Computed values

Pb₂GeSi₇ (Imm2); TASK (remark: doubtful: the gap is so narrow that the bands may be crossed or inverted); calculated direct band gap 0.103 eV